amorphous-phase Zr2Al2O7, reaction Zr-O + HCl → Zr-Cl + H-O of one molecule with one Zr-O bond, selected Zr–O bond, r = 2.17 Å, low TS and product energy, Zr (attacked) bound to 7 O, O (leaving) bound to 1 Al and 2 Zr at 99° and 138° to the bond by r²SCAN+rVV10 (remark: this method missed its lab check on reaction energies; a learned potential made the glass; other bonds change too; the search is unsure in glasses with a metal; the molecule falls apart with no barrier; the attacked bond doesn't fully break) -> reaction energy relative to the gas-phase molecule and the pristine glass (negative = exothermic) -0.32 eV
surface step CH3N(CH2)CH2* → CH3NCH2* + CH2* on aluminum/copper-terminated θ-CuAl2(101) by rev-vdW-DF2 (remark: not checked against measurements) -> ΔE_r (each adsorbed species calculated separately) -0.29 eV
decomposition of chemisorbed or physisorbed CH2CCH to surface-bound CHCCH and H on Al/Ru-terminated RuAl(110) by rev-vdW-DF2 (remark: not checked against measurements) -> ΔE_r (each adsorbed species calculated separately) 0.17 eV
reaction Al(CH3CH(CH2)CH3)2(Me-amd)* → Al(CH3CH(CH2)CH3)2* + Me-amd* on Al/Cu-terminated η2-CuAl(001) (axes b < c < a), Me-amd: N,N'-dimethylacetamidinate by rev-vdW-DF2 (remark: this method puts whole depositions too far uphill) -> ΔE_r (each adsorbed species calculated separately) -0.28 eV
bare Ti(0001), reaction SiH4 → SiH3* + H* (dissociative adsorption), 1.19 nm² cell by rev-vdW-DF2//r²SCAN+rVV10 (remark: not checked against measurements; its electronic state is in doubt; r2SCAN+rVV10's magnetism here may be an artefact) -> energy of the product at the best site found, relative to the separated reactants -2.77 eV
B- and P-doped silica glass with B:P:Si = 3:2:14 (simulated as Si28B6P4O75), reaction B-O + HBr → B-Br + H-O of one molecule with one B-O bond, lowest value found among bonds of this type by PBE0-D3(BJ) on r²SCAN+rVV10 geometries (remark: the same calculation in r2SCAN+rVV10 missed its lab check on reaction energies; the glass is a bond-switching model; the attacked bond doesn't fully break) -> reaction energy relative to the gas-phase molecule and the pristine glass (negative = exothermic) -0.36 eV
otherwise H-covered 3C-SiC(001)-2×1, reaction PH2* → PH* + H* (decomposition of an adsorbed fragment; the group's H moves to a surface Si atom that is bonded to its site) at the two atoms of one dimer (Si-PH2 and bare Si), in-plane supercell area 1.52 nm² by rev-vdW-DF2//r²SCAN+rVV10 (remark: not checked against measurements; the reference surface relaxed to a lower form) -> reaction energy (ΔE_rxn) -0.28 eV
clean Ge(001)-(2×1) surface, reaction SbCl3(g) → SbCl2* + Cl* (dissociative adsorption; the two halves go to opposite ends of two neighbouring dimers) at whichever two nearby dimer atoms give the lowest path (bare Ge and bare Ge), in-plane supercell area 2.56 nm² by r²SCAN+rVV10 (remark: not checked against measurements) -> energy of the product at the best site found, relative to the separated reactants -2.37 eV
reaction Al(N(CH3)2)(C2H5)* → Al(N(CH3)2)* + C2H5* on Al-terminated D023-ZrAl3(110) by optB88-vdW//rev-vdW-DF2 (remark: this method puts whole depositions too far uphill) -> ΔE_r (each adsorbed species calculated separately) 0.64 eV
cyclo[C(CH2CH3)(SiH)CHCHCHCH]* decomposition to adsorbed ethylcyclopentadienyl and SiH* over Co/Si-terminated CoSi2(110) by optB88-vdW//rev-vdW-DF2 (remark: not checked against measurements) -> ΔE_r (each adsorbed species calculated separately) -0.15 eV
CH3CH2OH* → CH3CH2O* + H* on EtCp-precovered Mo(110) (2.3 EtCp/nm²), slab cell with a surface area of 1.75 nm² by r²SCAN+rVV10//rev-vdW-DF2 (remark: not checked against measurements) -> ΔE_r (each adsorbed species calculated separately) -1.93 eV
anatase TiO2(001) with a terminal hydroxyl coverage of 4.7 OH/nm², reaction O-Ti(OiPr)3* → O-TiH(OiPr)2* + Me2C=O (β-hydride elimination; following O-H* + Ti(OiPr)4 → O-Ti(OiPr)3* + iPrOH; the grafted Ti is bonded to one O and one OH of the surface), in-plane supercell area 1.28 nm² by ωB97M-V//r²SCAN+rVV10 (remark: not checked against measurements) -> overall reaction energy, products separated 2.51 eV, reaction energy to the separated products at the best site found 2.18 eV, E_rxn, adsorbed final state, no desorption 1.83 eV, desorption energy of the volatile product 0.68 eV